DFT-r2SCAN gives Y3SiN (space group Cmcm) a D(E) averaged from about 0.2 eV below to about 0.2 eV above E_F of 0.831 states/eV per atom. DFT-PBEsol predicts that YNbIr2Sb2 (space group Pmn21) has an average electron effective mass of 0.66 m0. r2SCAN+D3(BJ) predicts that ordered WSSe0.5Te0.5 (space group P3m1) ((0001) biaxial strain, ε = -1%) has a cell length a of 3.253 Å, a lattice parameter c of 13.00 Å, a calculated density of 8.894 g/cm³, an average nearest-neighbor distance of 2.479 Å, a shortest bond length from Te to its first coordination sphere of 2.700 Å and a maximum first-shell bond length around tellurium of 2.700 Å. DFT-r2SCAN predicts that CoPt5 (space group C2/m) has a D(E) averaged from about 0.2 eV below to about 0.2 eV above E_F of 0.988 states/eV per atom, a spin polarization ratio near the Fermi energy of -25.37 % and a maximum local spin moment of 2.277 μ_B.